Computed values

With EV93, we obtain for Ba substituting for Cs in CsYMnBr6 (P312) (1 in 6) a net spin moment of the cell of 28.98 μB and a largest spin moment on one atom of 4.359 μB.
With MACE-MPA-0 (machine-learned potential), we obtain for Zr2CuAuIn2 (P-4m2, No. 115) an energy of mixing from ZrAuIn and ZrCuIn in the F-43m structure of 7.972 meV/atom.
Calculations on Cs substituting for Ba in Ba2SrAu (P4/mmm) (1 in 16) with HISS yield a density of states within about 0.4 eV of the Fermi level of 0.907 states/eV per atom.
With DFT (r2SCAN), we obtain for iron-site platinum (PtFe) in LiLa2FeO6 (R-3, No. 148) (sublattice concentration 1/4) (remark: not the ground state; doubtful) a substitution energy of 3.42 eV.
Calculations on a neutral vacant zirconium site (VZr) (4-fold site) in Zr4SiC2 (P21/m, No. 11) (periodic cell with 28 atoms) with DFT (r2SCAN) yield a mean outward shift of the defect site's first shell of neighbours of 0.187 Å and a largest shift of a host atom of 0.220 Å.
Calculations on a neutral vacant arsenic site (VAs) (site 2 of 3) in Ba2MgCu3As4 (P-4m2, No. 115) (periodic cell with 30 atoms) with hybrid DFT (HSE06) yield a density of states within about 0.4 eV of the Fermi level of 0.125 states/eV per atom.
Calculations on AgOF (C2/m, No. 12) with DFT (PBEsol) yield a density of states within about 0.2 eV of the Fermi level of 0.736 states/eV per atom.
Calculations on CaBi (P63/mmc) with DFT (r2SCAN) yield a volume of 34.8 Å³ per atom.